DFT results

Task: estimate the r²SCAN result for CaFe₂Si₂ (I4/mmm, No. 139).
Answer: density of states N(E) averaged over approximately E_F ± 0.2 eV 0.433 states/eV per atom, spin polarization near the Fermi level 41.46 % and largest on-site spin moment 2.270 Bohr magnetons

Task: estimate the rSCAN result for a (100) slab of Na₃BrI₂ (Immm, No. 71) (11.0 Å slab).
Answer: VBM depth below vacuum 5.97 eV

Task: estimate the PBEsol result for Re replacing Mg (Re_Mg) (4-fold site) in magnesium boronitride (P4/mmm, No. 123) (substitution level 1/24) (remark: doubtful).
Answer: energy of substitution 3.70 eV

Task: estimate the optB88-vdW result for ScCo2Zn (Cmcm).
Answer: magnetic moment 0.00 μB per atom